Computed values

According to LDA, Os2P2NCl (Pc) has a shortest Cl–neighbor distance in the first coordination shell of 2.257 Å and a longest Cl bond length in the first coordination shell of 2.363 Å.